| Compound | System | Functional | Remark | Result |
|---|---|---|---|---|
| Si-I | C_Si-V_Si associate, charge -2, C1 but nearly Cs symmetry, local vibrational mode: the 2nd highest of 2 | RPBE at r²SCAN's lattice | the ground state's spin is unsure | harmonic mode frequency ω (64-site supercell, Brillouin zone sampled at one point) 739 cm^-1 |
| NH2/NH-terminated β-Si3N4(0001) (6.0 NH2 nm⁻², 6.0 NH nm⁻²) | band of the symmetric N-H stretch of weakly hydrogen-bonded NH2 bonded to Si (9 modes per cell), 1.5 nm² cell | PBEsol | such values missed their lab check in r2SCAN+rVV10 | intensity-weighted harmonic frequency ΣI_iω_i/ΣI_i 3368 cm^-1 |
| OH-terminated α-cristobalite SiO2(101) with 4.9 single Si-OH groups per nm² | band of the rock of SiH2 bonded to I and O (mixed with the twist of SiH2 bonded to I and O; skeletal bend at SiH2 bonded to I and O; one mode per cell) at the reacting site before the step O-SiH2I* + H2O → O-SiH2(OH)* + HI (earlier: SiH2I2 binds at O-H and loses I as HI), 1.6 nm² cell | PBEsol | such values missed their lab check in r2SCAN+rVV10 | wave number (harmonic) 547 cm^-1 |
| hydroxylated monoclinic HfO2(-111), with 2.3 terminal OH and 2.3 bridging OH per nm² | band of the bend of OH bonded to two Hf (the higher in wavenumber of 2 such; one mode per cell) at the reacting site before the step O-H* + SiMe2(NMe2)2 → O-SiMe2(NMe2)* + HNMe2, 1.3 nm² cell | rev-vdW-DF2 | such values missed their lab check in r2SCAN+rVV10 | wave number (harmonic) 1080 cm^-1 |
| OH-terminated α-Al2O3(0001) with 15.3 bridging OH nm⁻² | band of the bend of OH bonded to two Al (the 4th highest in wavenumber of 4 such; 4 modes per cell) at the reacting site before the step O-H* + O-MoF5* → (O)2MoF4* + HF (earlier: MoF6 binds at O-H and loses F as HF), 1.4 nm² cell | rev-vdW-DF2 | such values missed their lab check in r2SCAN+rVV10; less sure, as it couples to atoms that were held | intensity-weighted harmonic frequency ΣI_iω_i/ΣI_i 670 cm^-1 |
| 4H-SiC | Si_C-H_i associate, 4H polytype, charge +1, Cs symmetry, local vibrational mode: the 3rd highest of 3, mostly of atoms other than the defect's H, in a phonon gap | r2SCAN | its lab check passed, but had no case like this | wave number within the harmonic approximation 688 cm^-1; harmonic frequency with the defect's H replaced by D 683 cm^-1; harmonic vibrational frequency with silicon-30 substituted for silicon-28 at a site 1.48 Å from the defect's hydrogen atom 679 cm^-1 |